Calculated properties

Task: estimate the DFT-HSE06 result for La on Hf's site in a stack of amorphous HfO₂ between Ru(0001) electrodes (in the a-HfO₂ dielectric, 5.4 Å from the terminating plane of the electrode at interface 1, first shell of 8 O, density per area 10.5×10¹³ cm⁻²) (remark: one site in one model; includes a wider rearrangement of the stack; run without spin; a hybrid's energy for a metal is a doubtful reference; not checked against measurements).
Answer: energy of formation with respect to double hexagonal close-packed lanthanum and hexagonal close-packed hafnium, with the Fermi level set by the electrode 0.46 eV

Task: estimate the DFT-HSE06 result for interstitial oxygen in a stack of amorphous Ta₂O₅ sandwiched between TiN(001) electrodes with 5.2 more O atoms per nm² (8.7 Å from the outer electrode plane, interface 1, amorphous Ta₂O₅ region, 8.6×10¹³ per cm²) (remark: one site in one model; includes a wider rearrangement of the stack; a lone defect's would differ; only one void was searched; not checked against measurements).
Answer: defect formation energy, EF set by the metal electrode, μ from the total energy of the O₂ molecule -2.75 eV